* hexagonal germanium oxide, defect pair of a vacancy on the O sublattice and Hf substituting for Ge, minimum-energy configuration at every charge state: DFT-HSE06 (remark: the pair may not be bound; not checked against measurements) relaxation volume of the defect with charge 0 8.9 Å³, rate of change of formation energy with (001) in-plane biaxial tensile strain at charge 0 -30 meV/%, dE_f/dε for uniaxial stress ∥ [100] (ε > 0 in tension, q = 0, min. over orientations) -32 meV/%, maximum ∂E_form/∂ε over orientations, uniaxial tension along [100] with lateral relaxation, charge state 0 17 meV/%
* palladium [Fm-3m, cubic], one bromine atom captured by a single vacancy, nearest neighbors of Br: 12 Pd: DFT-r2SCAN (remark: run without spin, though r2SCAN would give the crystal moments; rough, from a coarse k-mesh) V_rel 5.6 Å³